First-principles data

Crystal & Case & Theory & Remark & Co 2p3/2 core-level binding energy (CLBE, Fermi-level reference, aligned to one measured peak) [eV] \\
\hline
bare Co(0001) & surface Co atom (bonded to H and 9 Co, and to C of the adsorbate; level with the adsorbate-free surface's top heavy atom; one of 2 alike) beside intact adsorbed MgCp2, coverage 1.19 per nm² & PBEsol ΔSCF on r²SCAN+rVV10 geometries & its lab check passed, but had no case like this; partly dissociated, with a bond stretched by over 18%; its calibration, in a metal, may not carry over; at best metastable, as a reacted form is lower; about the mean of a spin-split line & 778.17 \\